Simulation summary

## Mg7Be8InS16 in P1, gap: own, wavelength: 589, thickness: 500
r2SCAN with independent particles and r2SCANh's gap, at long wavelengths results
long-wave refractive index by independent particles: 2.23
long-wave birefringence by independent particles: 0.104

## Ti<sub>2</sub>Al<sub>6</sub>Mg<sub>6</sub>BaO<sub>20</sub> in R-3, gap: HSE06, wavelength: 589, thickness: 500
r2SCAN+U with independent particles and HSE06's gap, at long wavelengths results
long-wave refractive index by independent particles: 1.82
long-wave birefringence by independent particles: 0.034

## KNd<sub>2</sub>CuS<sub>4</sub> in No. 63, gap: HSE06, wavelength: 589, thickness: 500
r2SCAN with independent particles and HSE06's gap, at long wavelengths results
long-wave refractive index by independent particles: 2.38
long-wave birefringence by independent particles: 0.145

## Y23AgAl8O48 in P1, gap: HSE06, wavelength: 589, thickness: 500
r2SCAN with independent particles and HSE06's gap, at long wavelengths results
long-wave refractive index by independent particles: 1.92
long-wave birefringence by independent particles: 0.060

## YLaO<sub>3</sub> in R-3, gap: HSE06, wavelength: 589, thickness: 500
r2SCAN with independent particles and HSE06's gap, at long wavelengths results
long-wave refractive index by independent particles: 1.92
long-wave birefringence by independent particles: 0.000